Computed values

crystal & case & functional & remark & result \\
\hline
a-InGaZnO$_{4}$ at a low density of 4.75 g/cm³ & Ga atom (bonded to 4 O; 3.60 Å from the defect) at interstitial H (charge -1; as H on metal; nearest metals Ga at 1.6 Å, In at 2.3 Å, Zn at 2.7 Å, Ga at 3.0 Å and Ga at 3.0 Å) & DFT (r2SCAN) & such values missed their lab check; a learned potential made the glass; usually not the lowest form at this charge; includes a lasting rearrangement of the glass; the sign means little, as η is near 1 & ⁷¹Ga C_Q 14.8 MHz; electric-field-gradient (EFG) asymmetry η 0.92 \\
a-Ga$_{2}$O$_{3}$ & Ga atom (bonded to 4 O; 2.85 Å from the defect) at an O vacancy holding two H (charge +2; as one H on metal and a hydroxyl; the missing O was bonded to 4 Ga; nearest metals Ga at 1.8 Å, Ga at 2.1 Å, Ga at 2.2 Å, Ga at 2.4 Å and Ga at 3.3 Å) & DFT (r2SCAN) & such values missed their lab check; a learned potential made the glass & ⁷¹Ga C_Q 12.4 MHz; electric-field-gradient (EFG) asymmetry η 0.72 \\
amorphous ternary oxide containing gallium and zinc in a mole ratio of 5 to 1 & Ga atom (bonded to 4 O; to 5 O without the defect; 2.86 Å from the defect) at an O vacancy holding one H (charge -1; as H on metal; the missing O was bonded to 2 Ga and 2 Zn; nearest metals Ga at 1.4 Å, Ga at 1.7 Å, Ga at 2.1 Å, Ga at 3.0 Å and Ga at 3.6 Å) & DFT (r2SCAN) & such values missed their lab check; a learned potential made the glass; metals trap two of the electrons, and in HSE06 such forms are almost never as stable as charge +1 & ⁷¹Ga C_Q 20.9 MHz; electric-field-gradient (EFG) asymmetry η 0.52 \\
amorphous In-Ga-Zn-O (In:Ga:Zn = 2:2:1) & Ga atom (bonded to 4 O at 1.81 to 1.92 Å), quenched structure 2, no defects & r²SCAN with semicore states & such values missed their lab check; a learned potential made the glass & ⁷¹Ga C_Q 16.6 MHz \\
amorphous In-Ga-Zn oxide (In:Ga:Zn = 1:3:2) & Ga atom (bonded to 4 O; 3.80 Å from the defect) at interstitial H (charge -1; as a hydroxyl; nearest metals Ga at 2.4 Å, Zn at 2.6 Å, In at 2.9 Å, Zn at 3.0 Å and Zn at 3.0 Å) & LAK on r²SCAN geometries & such values missed their lab check; a learned potential made the glass; metals trap two of the electrons, and in HSE06 such forms are almost never as stable as charge +1; includes a lasting rearrangement of the glass & ⁷¹Ga C_Q -13.6 MHz \\